DFT results

rhombohedral LiCu2Rh3S6 (R-3, rhombohedral) was studied in PBEsol (remark: doubtful: the cell and its end members may not have kept one structure), where its energy of mixing from LiRhS2 and CuRhS2 in the P-3m1 structure equals 3.954 meV/atom.